Calculated properties

| Crystal | Space group | Method | Remark | Maximum zone-center phonon frequency (no LO-TO splitting) [cm⁻¹] |
|---|---|---|---|---|
| CuHf₂Bi₃ | P4̄m2, no. 115 | PET-OMat-S (machine-learned potential) | without LO-TO splitting | 135 |
| NaCl-type indium monotelluride | - | BEEF-vdW | without LO-TO splitting | 69 |
| CaMgSi (calcium magnesium silicide) | P4/nmm, no. 129 | PBEsol | without LO-TO splitting | 314 |
| Ca₃AuAl₃Ge₂ | P6̄2m, no. 189 | PET-OMat-S (machine-learned potential) | without LO-TO splitting | 298 |